First-principles data

Compound; Space group; System; Theory; Result
Fe3NiO4; Pmmm, no. 47; biaxial ε_∥ = -1%, (001) plane; DFT-PBEsol; "largest on-site spin moment 3.662 μ_B; direction-averaged in-plane stress σ_ip (positive for tension) -1.482 GPa"
Y2FeAlO6; Fm-3m, no. 225; at 5 GPa; PBE+U; largest on-site spin moment 4.322 μ_B